Simulation summary

- baddeleyite-type HfO2, Sr-for-Hf substitution neighboring Cu in an interstitial position (Sr(Hf)–Cu(i)), charge +2, spin 1/2, about C1 symmetry, nucleus: O with 1 O at 2.09 Å and 4 Hf at 2.15 to 2.45 Å, 2.09 Å from the atom with the most spin: HSE06 hybrid DFT oxygen-17 hyperfine interaction tensor eigenvalue closest to zero -8.97 MHz, intermediate-magnitude principal value of the ¹⁷O hyperfine tensor -9.88 MHz, ¹⁷O A-tensor eigenvalue of largest magnitude -207 MHz, core-polarization contribution to the ¹⁷O isotropic hyperfine coupling constant 56.3 MHz
- ordered Hf0.5Zr0.5O2 (space group Pc), Al-for-Hf substitution neighboring a N-for-O substitution (Al(Hf)–N(O)), polar orthorhombic phase, Hf and Zr in alternate (001) planes, charge -1, spin 1/2, on the O site with 2 Hf and 1 Zr at a mean 2.11 Å, about C1 symmetry, nucleus: O with 2 Hf at 2.02 to 2.16 Å and 1 Zr at 2.16 Å, 2.69 Å from the atom with the most spin: HSE06 hybrid DFT (remark: this charge is never the stable one) oxygen-17 hyperfine interaction tensor eigenvalue closest to zero -7.92 MHz, intermediate-magnitude principal value of the ¹⁷O hyperfine tensor -8.01 MHz, ¹⁷O A-tensor eigenvalue of largest magnitude -29.6 MHz, core-polarization contribution to the ¹⁷O isotropic hyperfine coupling constant 5.82 MHz
- alpha-Al2O3 (space group R-3c), Ge-for-Al substitution neighboring a Si-for-Al substitution (Ge(Al)–Si(Al)), charge +1, spin 1/2, about C1 symmetry, nucleus: O with 3 Al at 1.85 to 1.95 Å and 1 Ge at 2.14 Å, 2.14 Å from the atom with the most spin: HSE06 hybrid DFT (remark: this charge is never the stable one) oxygen-17 hyperfine interaction tensor eigenvalue closest to zero -52.4 MHz, intermediate-magnitude principal value of the ¹⁷O hyperfine tensor -52.4 MHz, ¹⁷O A-tensor eigenvalue of largest magnitude -87.7 MHz, core-polarization contribution to the ¹⁷O isotropic hyperfine coupling constant 8.70 MHz
- baddeleyite (ZrO2), Si-for-Zr substitution neighboring an O-site vacancy (Si(Zr)–V(O)), charge -1, spin 1/2, on the O site with 3 Zr at a mean 2.09 Å, about C1 symmetry, nucleus: O with 3 Zr at 2.06 to 2.15 Å, 2.95 Å from the atom with the most spin: HSE06 hybrid DFT oxygen-17 hyperfine interaction tensor eigenvalue closest to zero -11.2 MHz, intermediate-magnitude principal value of the ¹⁷O hyperfine tensor -11.3 MHz, ¹⁷O A-tensor eigenvalue of largest magnitude -14.7 MHz, core-polarization contribution to the ¹⁷O isotropic hyperfine coupling constant 0.49 MHz